DFT results

Task: estimate the r2SCAN+rVV10 result for the etch step (*O)3Si(CH3) + HF(g) + NH3(g) → (*O)3SiF + CH4(g) + NH3(g) (HF replacing CH3, with NH3 as the proton's relay) on amorphous SiO2 with 4.1 Si-CH3 per nm² (at the Si that starts bonded to O at 1.61, O at 1.64, O at 1.66 and C at 1.84 Å, whose 1.84 Å bond breaks, 1.45 nm² cell) (remark: not checked against measurements; one patch of a glass that a learned potential made; one site of one small amorphous model).
Answer: combined adsorption energy E_ads of both molecules in the pre-reaction complex (negative if favourable) -1.16 eV